- ZnCd2Se3 (No. 156), -2% uniaxial strain along [0001]: LDA volume per atom 25.4 Å^3/atom
- Al4PAs2Sb (I-4): PET-OMAD-S (machine-learned potential) lowest zone-center optical phonon frequency (negative if imaginary) 86.67 cm⁻¹, isotropic average of the lattice thermal conductivity tensor at 300 K 28.25 W/(m·K), lattice thermal conductivity perpendicular to the c axis at 300 K 29.87 W/(m·K), κ_L,c(300 K) 25.00 W/(m·K), isotropic average of the lattice thermal conductivity tensor at 300 K in the absence of isotopic disorder 28.61 W/(m·K)
- Ca2Au2PBi (No. 156), at 4 GPa: PBEsol D(E) averaged from about 0.2 eV below to about 0.2 eV above E_F 0.099 states/eV per atom
- In2Ga2AsP3 (No. 160), at 0.5 GPa: r2SCAN computed energy gap 0.30 eV
- Pb3Sn3SeS5 (No. 8), -0.75% biaxial strain in the (100) plane: r2SCAN volume per atom 27.2 Å^3/atom
- CsRhTe2 (No. 166): LDA (remark: doubtful: it includes the strain energy of another functional's geometry) heat of formation -0.59 eV/atom
- La2PtPdP2 (No. 187): SevenNet-l3i5 (machine-learned potential) (remark: without LO-TO splitting) highest optical phonon frequency at Γ 261 cm⁻¹
- nine-layer rhombohedral BaRuO3, +1.6% uniaxial strain along [0001], other dimensions held: PET-MAD-S 1.6 (machine-learned potential) ΔE vs. the undeformed cell 2.300 meV atom⁻¹, uniaxial stress (tension positive) 3.290 GPa
- Heusler TiFe2Sn, +5.4% shear strain between [001] and [110]: r²SCAN+SOC computed energy gap 0.18 eV
- Cs2K2OAt2 (No. 139): r2SCAN total (electronic + ionic) dielectric constant 6.8
- scrutinyite (PbO2): HSE06 computed E_g^dir 0.353 eV
- CaF2 (Fm-3m), started as fluorite: r2SCAN ν_VRH 0.288, polycrystalline longitudinal sound velocity 6.862 km s⁻¹, polycrystalline transverse sound velocity 3.746 km s⁻¹, θ_D from elastic constants 522.3 K [measured: Poisson's ratio = 0.283 (298 K, adiabatic, Hill average of single-crystal elastic constants, ultrasonic), longitudinal speed of sound = 6.674 km/s (fluorite, 295.5 K, Hill average of single-crystal constants, pulse ultrasonic), transverse speed of sound = 3760 m/s, Debye temperature = 474 K (from Debye-type fit to thermal expansion)]
- La2PdSi (No. 38): r2SCAN heat of formation -0.82 eV/atom
- ordered ZnGa0.5Al0.5 (No. 12), at 8 GPa: HSE06 D(E) averaged from about 0.2 eV below to about 0.2 eV above E_F 0.261 states/eV per atom, average electron speed at the Fermi level 15.16 10⁵ m/s
- MgHfPd2 (No. 225): PBEsol (remark: without LO-TO splitting) highest optical phonon frequency at Γ 267 cm⁻¹
- V2TaSn (No. 63), on the lattice of Ti2TaSn: r2SCAN mean distance to the closest neighbouring atom 2.693 angstrom, average distance from the V site to its 12 nearest neighbors 2.942 angstrom